At the transition-state theory on HSE06-D3(BJ)//r2SCAN+rVV10 level, the reaction Si-H* + Hf(MeCp)2Me(OMe) → Si-Hf(MeCp)2(OMe)* + CH4 (Hf(MeCp)2Me(OMe) = methoxo(methyl)bis(methylcyclopentadienyl)hafnium) on Si(100)-(2×1):NH2,H (one pair per dimer, NH2 confined to one side of the dimer row) (1.18 nm² cell, gas at 10 Pa) (remark: r2SCAN+rVV10 missed its lab check on sticking probabilities; crowded by its periodic images; with estimated vibrations) shows a common logarithm of the net per-site reaction rate in s⁻¹ at 150 °C, competition from other reactions ignored of -10.6, a common logarithm of the net per-site reaction rate in s⁻¹ at 250 °C, competition from other reactions ignored of -9.4, a common logarithm of the net per-site reaction rate in s⁻¹ at 350 °C, competition from other reactions ignored of -8.5 and a common logarithm of the net per-site reaction rate in s⁻¹ at 450 °C, competition from other reactions ignored of -7.9.